We ran DFT (PBEsol) on Hg4MgZnSeTe5 (Cm) and found that its polycrystalline transverse sound velocity is 1.460 km/s and its Debye temperature from elastic constants is 153.8 K.
When Ir2SbAsSe2 (P21) is calculated with MACE-MPA-0 (machine-learned potential), the polycrystalline transverse sound velocity is 2.769 km/s and the Debye temperature from elastic constants is 342.3 K.
When MgScWO4 (Imma) is calculated with DFT (PBEsol), the polycrystalline transverse sound velocity is 2.865 km/s and the Debye temperature from elastic constants is 428.7 K.
When SnHfSiGeO7 (P1) is calculated with DFT (PBEsol), the polycrystalline transverse sound velocity is 3.080 km/s and the Debye temperature from elastic constants is 432.7 K.
When Ta3NbGa2B2 (Cm) is calculated with PET-OMat-S (machine-learned potential), the polycrystalline transverse sound velocity is 2.965 km/s and the Debye temperature from elastic constants is 395.4 K.
When Cu2Ga2STe3 (C2) is calculated with DFT (PBEsol), the polycrystalline transverse sound velocity is 2.225 km/s and the Debye temperature from elastic constants is 255.2 K.
We ran DFT (PBEsol) on Hg2ZnCd3Se6 (P1) and found that its polycrystalline transverse sound velocity is 1.589 km/s and its Debye temperature from elastic constants is 176.9 K.
We ran DFT (PBEsol) on ScInAl2N4 (Cm) and found that its polycrystalline transverse sound velocity is 4.988 km/s and its Debye temperature from elastic constants is 759.1 K.
We ran SevenNet-l3i5 (machine-learned potential) on Sc6Se3TeO2 (C2/m) and found that its polycrystalline transverse sound velocity is 3.064 km/s and its Debye temperature from elastic constants is 389.0 K.
We ran DFT (PBEsol) on MgCa2S3 (Immm) and found that its polycrystalline transverse sound velocity is 3.999 km/s and its Debye temperature from elastic constants is 479.9 K.
We ran HSE06 hybrid DFT on ZrMnPt (P4/nmm) (remark: not the ground state) and found that its polycrystalline transverse sound velocity is 2.304 km/s and its Debye temperature from elastic constants is 292.0 K.
We ran DFT (PBEsol) on BaSrSc2S6 (Cm) and found that its polycrystalline transverse sound velocity is 2.346 km/s and its Debye temperature from elastic constants is 267.8 K.
We ran DFT (PBEsol) on RbFeTe2 (C2/c) and found that its polycrystalline transverse sound velocity is 1.194 km/s and its Debye temperature from elastic constants is 124.3 K.
When ScAgAl (Amm2) is calculated with DFT (PBEsol) (remark: doubtful: it relaxed to a cell whose proportions differ from the given one's by over 8%), the polycrystalline transverse sound velocity is 3.085 km/s and the Debye temperature from elastic constants is 387.4 K.
We ran HSE06 hybrid DFT on TiCuGaAl (Pmmm) and found that its polycrystalline transverse sound velocity is 3.603 km/s and its Debye temperature from elastic constants is 488.1 K.
We ran PET-OMat-S (machine-learned potential) on Li2YScSe2S2 (P2/m) and found that its polycrystalline transverse sound velocity is 2.751 km/s and its Debye temperature from elastic constants is 331.2 K.
We ran DFT (PBEsol) on CsMgBeCl5 (P1) and found that its polycrystalline transverse sound velocity is 1.347 km/s and its Debye temperature from elastic constants is 145.7 K.
When AlB4N5 (I-4) is calculated with DFT (PBEsol), the polycrystalline transverse sound velocity is 8.777 km/s and the Debye temperature from elastic constants is 1529 K.
When Zr4C3O (Pm-3m) is calculated with HSE06 hybrid DFT, the polycrystalline transverse sound velocity is 5.189 km/s and the Debye temperature from elastic constants is 732.9 K.
We ran DFT (PBEsol) on MgCdO2 (Pmmn) and found that its polycrystalline transverse sound velocity is 3.400 km/s and its Debye temperature from elastic constants is 503.7 K.
We ran HSE06 hybrid DFT on Ba2TiOS3 (Immm) and found that its polycrystalline transverse sound velocity is 2.816 km/s and its Debye temperature from elastic constants is 331.8 K.
When Tl2SrPbBr6 (R3) is calculated with DFT (PBEsol), the polycrystalline transverse sound velocity is 0.933 km/s and the Debye temperature from elastic constants is 93.82 K.
When Hg3NBr3 (Pm) is calculated with SOGGA, the polycrystalline transverse sound velocity is 0.851 km/s and the Debye temperature from elastic constants is 96.71 K.
We ran HSE06 hybrid DFT on InGaAl2Sb4 (I-4) and found that its polycrystalline transverse sound velocity is 2.494 km/s and its Debye temperature from elastic constants is 263.8 K.
We ran DFT (PBEsol) on BaMg3Se4 (Pm-3m) and found that its polycrystalline transverse sound velocity is 2.678 km/s and its Debye temperature from elastic constants is 301.9 K.
We ran DFT (PBEsol) on MoNi3 (P63/mmc) and found that its polycrystalline transverse sound velocity is 3.224 km/s and its Debye temperature from elastic constants is 476.8 K.
When Cd4As5P3 (P2) is calculated with PET-OMAD-S (machine-learned potential), the polycrystalline transverse sound velocity is 1.999 km/s and the Debye temperature from elastic constants is 231.6 K.
When BeMn3Te4 (Cm) is calculated with DFT (PBEsol), the polycrystalline transverse sound velocity is 1.564 km/s and the Debye temperature from elastic constants is 174.9 K.
We ran DFT (PBEsol) on Sr3CaRu4P4 (I4mm) and found that its polycrystalline transverse sound velocity is 2.611 km/s and its Debye temperature from elastic constants is 302.6 K.
We ran BEEF-vdW on ScSb2S4Br (C2/m) and found that its polycrystalline transverse sound velocity is 2.087 km/s and its Debye temperature from elastic constants is 232.7 K.
We ran DFT (PBEsol) on Al6AsN5 (P31m) and found that its polycrystalline transverse sound velocity is 5.117 km/s and its Debye temperature from elastic constants is 741.2 K.
When Cu3AsSeS3 (R3m) is calculated with PET-OMat-S (machine-learned potential), the polycrystalline transverse sound velocity is 2.222 km/s and the Debye temperature from elastic constants is 276.4 K.